Calculated properties

When the band of the antisymmetric Hf-O stretch of O bonded to three Hf (mixed with the bend of OH bonded to three Hf; skeletal bend at Hf bonded to three Cl and three O; the 2nd highest in wavenumber of 3 such; one mode per cell) at the reacting site after the step O-H* + HfCl4 → O-HfCl3* + HCl on HfO2(001) (monoclinic, hydroxylated, 7.6 bridging OH/nm²) (slab model with a cell area of 1.1 nm²) is calculated with PBEsol (remark: such values missed their lab check in r2SCAN+rVV10; the product may have lower forms; less sure, as it couples to atoms that were held), the harmonic wavenumber is 575 cm-1. When Pt_Si-O_i in diamond cubic silicon in Fd-3m (charge -1, Cs symmetry, local vibrational mode: the highest of 2, an asymmetric Si-O-Si stretch) is calculated with r2SCAN, the harmonic wavenumber is 1115 cm-1, the vibrational wavenumber in the harmonic approximation using a cell with 64 sites and a single k point is 1108 cm-1 and the harmonic vibrational frequency with ¹⁸O substituted for ¹⁶O at the defect O atom is 1064 cm-1.